compound; space group; theory; T_c (iso. Eliashberg, r2SCAN) [K]
Sc3BiTe2; #71; isotropic Eliashberg theory in r2SCAN; 0.6
Hf3Sc2N4; #12; isotropic Eliashberg theory in r2SCAN; 1.9